{"compound": "(001)-oriented AgAsO2 surface", "space_group": "#5", "system": "12.6 Å thin film", "method": "DFT (PBEsol)", "mean distance to the nearest neighbour [Å]": 1.899, "distance between the film's outermost nuclei [Å]": 10.23, "shortest distance between two atoms [Å]": 1.716}
{"compound": "(11-20)-oriented PtCoO2 delafossite surface", "system": "4.2 Å thin film", "method": "DFT (PBEsol)", "mean distance to the nearest neighbour [Å]": 1.863, "distance between the film's outermost nuclei [Å]": 2.800, "shortest distance between two atoms [Å]": 1.819}
{"compound": "(110)-oriented fcc In surface", "system": "8.5 Å thin film", "method": "DFT (PBE)", "mean distance to the nearest neighbour [Å]": 3.244, "distance between the film's outermost nuclei [Å]": 6.412, "shortest distance between two atoms [Å]": 3.206}
{"compound": "tungsten oxide WO2", "system": "(100) slab, ~10 Å thick, outermost O replaced by Se", "method": "DFT (PBE)", "mean distance to the nearest neighbour [Å]": 2.049, "height between the outermost atoms [Å]": 11.62, "distance from a replaced site to the nearest atom of the rest of the film [Å]": 2.515}
{"compound": "Ir-Co-Ni compound IrCo2Ni", "system": "(100) slab, ~10 Å thick ({100} of the parent tetragonal lattice), outermost Co replaced by Pt", "method": "DFT (PBE)", "mean distance to the nearest neighbour [Å]": 2.503, "height between the outermost atoms [Å]": 9.018, "distance from a replaced site to the nearest atom of the rest of the film [Å]": 2.546}
{"compound": "Al-Cu compound AlCu", "system": "(100) slab, ~11 Å thick, outermost Al replaced by In", "method": "DFT (PBEsol)", "mean distance to the nearest neighbour [Å]": 2.541, "height between the outermost atoms [Å]": 11.39, "distance from a replaced site to the nearest atom of the rest of the film [Å]": 2.680}
{"compound": "TiGeSi", "space_group": "C2/c", "system": "(001) surface, 4.4 Å film", "method": "DFT (PBE)", "mean distance to the nearest neighbour [Å]": 2.529, "distance between the film's outermost nuclei [Å]": 2.453, "shortest distance between two atoms [Å]": 2.412}
{"compound": "(0001)-oriented hexagonal close-packed Rh surface", "system": "13.2 Å thin film", "method": "DFT (PBE)", "mean distance to the nearest neighbour [Å]": 2.684, "distance between the film's outermost nuclei [Å]": 10.91, "shortest distance between two atoms [Å]": 2.677}
{"compound": "(110)-oriented CsTlClI surface", "space_group": "#99", "system": "14.1 Å thin film", "method": "DFT (PBE)", "mean distance to the nearest neighbour [Å]": 3.198, "distance between the film's outermost nuclei [Å]": 10.55, "shortest distance between two atoms [Å]": 2.907}
{"compound": "(11-20)-oriented InAlPSb surface", "space_group": "#156", "system": "4.3 Å thin film", "method": "DFT (PBE)", "mean distance to the nearest neighbour [Å]": 2.461, "distance between the film's outermost nuclei [Å]": 3.280, "shortest distance between two atoms [Å]": 2.317}
{"compound": "(101)-oriented Ca3Cu2O4Cl2 surface", "space_group": "#139", "system": "7.6 Å thin film", "method": "DFT (PBE)", "mean distance to the nearest neighbour [Å]": 2.208, "distance between the film's outermost nuclei [Å]": 7.477, "shortest distance between two atoms [Å]": 1.908}
{"compound": "cadmium magnesium selenide Cd2MgSe3", "space_group": "#119", "system": "(100) surface plane, 6.4 Å thin film", "method": "DFT (PBEsol)", "mean distance to the nearest neighbour [Å]": 2.569, "distance between the film's outermost nuclei [Å]": 4.660, "shortest distance between two atoms [Å]": 2.509}
{"compound": "Sb2Te2S", "system": "ultrathin sheet", "method": "DFT (LDA)", "mean distance to the nearest neighbour [Å]": 2.735, "height between the outermost atoms [Å]": 5.487, "lattice constant a [Å]": 4.055, "lattice constant b [Å]": 10.42, "mean distance from Te to its 3 nearest neighbours [Å]": 2.997, "mean distance from S to its 3 nearest neighbours [Å]": 2.641}
{"compound": "Ni4GeSi", "system": "(010) slab, thickness: approx. 10 Å, indexing: ordered cell, substitution: Pt for outermost Ge", "method": "DFT (PBEsol)", "mean distance to the nearest neighbour [Å]": 2.308, "height between the outermost atoms [Å]": 9.241, "distance from a replaced site to the nearest atom of the rest of the film [Å]": 2.455}
{"compound": "magnesium zinc oxide MgZnO2", "space_group": "#26", "system": "(010) surface plane, 5.6 Å thin film", "method": "DFT (PBEsol)", "mean distance to the nearest neighbour [Å]": 1.891, "distance between the film's outermost nuclei [Å]": 3.739, "shortest distance between two atoms [Å]": 1.886}
{"compound": "lithium niobium sulfide LiNbS3", "space_group": "#148", "system": "(11-20) surface plane, 9.2 Å thin film", "method": "DFT (PBEsol)", "mean distance to the nearest neighbour [Å]": 2.340, "distance between the film's outermost nuclei [Å]": 8.936, "shortest distance between two atoms [Å]": 2.231}